Li2PdIn (space group F-43m) by GGA-PBEsol -> lattice constant a 6.305 Å, density 6.231 g/cm³, mean distance to the nearest neighbour 2.730 Å, shortest distance from Pd to its first shell of neighbours 2.730 Å, longest distance from Pd to its first shell of neighbours 2.730 Å
LiPbN (space group P42/mmc), at 1.5 GPa by GGA-PBE -> volume 16.9 Å³/atom
Ca2MgZnN2I2 (space group Cmm2) by HSE06@PBE -> calculated smallest direct gap 1.764 eV
orthorhombic germanium telluride by rev-vdW-DF2 -> energy relative to the rocksalt structure 0.18 meV/atom